{"formula": "iridium monosilicide (IrSi)", "sg": "Pnma", "case": "gold impurity atoms dissolved, element-rich limits at μi = μi(pure element) or where a vacancy formation energy reaches zero, other compounds neglected", "xc": "RPBE on r2SCAN geometries", "remark": "the same calculation in r2SCAN missed its lab check; this route is in doubt", "Ir-rich equilibrium activation enthalpy of diffusion via V_Ir, with its most stable site as the zero of energy [eV]": 4.44, "activation energy for Ir-vacancy-mediated diffusion at equilibrium under Si-rich conditions, referenced to the most stable site [eV]": 3.11}
{"formula": "IrO2", "sg": "P42/mnm", "case": "dissolved Pt, rich limits set by the pure elements or spontaneous vacancies, ignoring other compounds", "xc": "RPBE on r2SCAN geometries", "remark": "the same calculation in r2SCAN missed its lab check; this route is in doubt", "Ir-rich equilibrium activation enthalpy of diffusion via V_Ir, with its most stable site as the zero of energy [eV]": 6.20, "activation energy for Ir-vacancy-mediated diffusion at equilibrium under O-rich conditions, referenced to the most stable site [eV]": 4.37}